{"formula": "2×1 reconstruction of the clean Si(001) surface", "case": "reaction PH3(g) → PH2* + H* (dissociative adsorption; PH2 goes to the Si atom and H to the Sb atom) at the two atoms of one dimer (bare Si and bare Sb), 2.36 nm² cell", "xc": "HSE06-D3(BJ)//r²SCAN+rVV10", "remark": "not checked against measurements; its electronic state is in doubt", "ΔE_rxn from the separated reactants to the product [eV]": -0.72}
{"formula": "α-cristobalite SiO2(101) with 4.9 single Si-OH groups per nm²", "case": "reaction O-W(NtBu)2(NMe2)* + H2O → O-W(NtBu)2(OH)* + HNMe2 (co-reactant's ligand exchange; following O-H* + W(NtBu)2(NMe2)2 → O-W(NtBu)2(NMe2)* + HNMe2; the grafted W is bonded to one O of the surface), 1.63 nm² cell", "xc": "transition-state theory on RPBE//r²SCAN+rVV10", "remark": "r2SCAN+rVV10 missed its lab check on barriers; the products lie above the transition state", "log₁₀ of the first-order rate constant for reaction from the adsorbed state, in s⁻¹, at 300 °C": 4.8, "log₁₀ of the first-order rate constant for reaction from the adsorbed state, in s⁻¹, at 400 °C": 5.8}
{"formula": "intermediate in the aqueous cleavage of the Si-N bond of Si(NH2)2(OH)-N(SiH3)2 (a cluster model of silicon nitride) by F⁻", "case": "3 further explicit waters, etchant at 1 mol/L, associative path; at this point: adduct", "xc": "ωB97M-V/SMD//B3LYP-D4", "Si-N Wiberg bond order (bond to the leaving group)": 0.66, "IAO-derived charge of the silicon center [e]": 1.78, "IAO charge q(N) of the leaving atom [e]": -1.32, "WBI(Si–F, new bond)": 0.39}
{"formula": "Al(CH3)2Cl* → Al(CH3)2* + Cl* on Al-terminated θ-CuAl2(001) with 21.9 Cu/nm² preadsorbed", "case": "1.46 nm² cell", "xc": "r²SCAN+rVV10//rev-vdW-DF2", "remark": "the same calculation in rev-vdW-DF2 missed its lab check on clean surfaces' barriers; the layer has a lower arrangement that the search missed; the barrier may be too high, as the path starts above the reactants' lowest state; the surface itself rearranges; counts from the reactant's rearranged layer; the top may be too high, as its layer is in a higher form than the reactant's; the layer is metastable", "saddle-point energy with respect to the gaseous reactant [eV]": -1.95, "ΔETS relative to the clean surface (gas-phase reference for both) [eV]": -1.02}
{"formula": "CH3CCCCH3 adsorbed on Al/Ni-terminated NiAl(110)", "xc": "rev-vdW-DF2", "remark": "this method missed its lab check", "reaction energy of formation from gaseous CH4 and gaseous H2 [eV]": 5.32}
{"formula": "WSi2", "sg": "I4/mmm", "case": "copper dopant on a silicon site", "xc": "r²SCAN", "remark": "not checked against measurements", "defect formation energy relative to the lowest-energy Cu site at the W-rich limit where a native defect becomes spontaneous [eV]": 0.00, "defect formation energy relative to the lowest-energy Cu site at the Si-rich limit where a native defect becomes spontaneous [eV]": 2.37, "formation energy above that of the most favorable Cu site, for chemical potentials at the middle of their allowed range [eV]": 0.00}
{"formula": "gas-phase reaction MoCl5 + C6H5OH → Mo(OC6H5)Cl4 + HCl", "case": "second reactant: a molecular model of a phenolic hydroxyl; surface modeled: an oxidised carbon mask, or a resist", "xc": "ωB97X-D3(BJ)", "r(Mo–O) for the bond formed in the first product [Å]": 1.78, "first-product Mayer bond order for the newly created Mo–O bond": 1.11, "Mo Hirshfeld charge (first product) [e]": 0.72, "new H–Cl bond length in the second product [Å]": 1.28, "Mayer bond order of the second product's new hydrogen–chlorine bond": 0.99}
{"formula": "Be-Hf co-doped wurtzite AlN with 8.33% Be and 8.33% Hf on the cation sites", "case": "stress-free, one quasi-random Al40Be4Hf4N48 cell", "xc": "HSE06", "remark": "this method missed its lab check", "calculated bandgap (counting any defect levels) [eV]": 4.06}
{"formula": "InGaZnO4 (amorphous, quench rate = 270 K/ps)", "case": "Ga atom (neighbours O at 1.82, 1.83 and 1.86 Å; nearest metal Zn at 3.18 Å; 1.84 Å from the defect) at an O vacancy (charge +1; the missing O was bonded to 2 Ga and 1 Zn; nearest metals Ga at 1.8 Å, Ga at 2.0 Å, Zn at 2.5 Å, Zn at 3.1 Å and In at 3.3 Å)", "xc": "HSE06 on r²SCAN geometries", "remark": "a learned potential made the glass; this form is never the stable one in HSE06", "s-projected atomic spin population (PAW sphere) [electrons]": 0.044, "α minus β p-electron population in the atom's PAW sphere [electrons]": 0.064, "l = 2 spin population in the atom's PAW augmentation sphere [electrons]": 0.009}
{"formula": "amorphous In-Ga-Zn oxide (In:Ga:Zn = 4:1:1)", "case": "In atom (bonded to 5 O; to 6 O without the defect; 2.51 Å from the defect) at an O vacancy (charge +2; the missing O was bonded to 3 In and 1 Ga; nearest metals Ga at 2.1 Å, In at 2.5 Å, In at 2.5 Å, In at 2.6 Å and Zn at 2.8 Å)", "xc": "LAK on r²SCAN geometries", "remark": "such values missed their lab check, which had only other elements; a learned potential made the glass", "¹¹⁵In nuclear quadrupole coupling constant (C_Q) [MHz]": 184}
{"formula": "Al3Hf", "sg": "I4/mmm", "case": "interstitial C, D022 structure", "xc": "PBEsol", "remark": "not checked against measurements", "defect formation energy relative to the lowest-energy C site at the Al-rich limit where a native defect becomes spontaneous [eV]": 0.00, "defect formation energy relative to the lowest-energy C site at the Hf-rich limit where a native defect becomes spontaneous [eV]": 0.00, "formation energy above that of the most favorable C site, for chemical potentials at the middle of their allowed range [eV]": 0.00}
{"formula": "Al at the Cu/TaN coincidence phase boundary, (111) plane of Cu against the N-terminated (0001) plane of WC-type TaN", "case": "one solute atom per 0.66 nm², matched at 4:3 surface cells, rotated by 30°, TaN strained by -0.6% and -0.6%", "xc": "RPBE", "remark": "the same calculation in r2SCAN missed its lab check; an idealized interface, with no sites tried inside the TaN; the fracture surfaces are metastable", "change in ideal work of separation per segregant atom, Rice-Wang thermodynamic model, segregant on the TaN fracture surface (negative if embrittling) [eV]": 0.03}